{"formula": "Ca2CoReO6", "sg": "I4/m, No. 87", "xc": "SevenNet-0 (machine-learned potential)", "volume [Å³ per atom]": 12.0}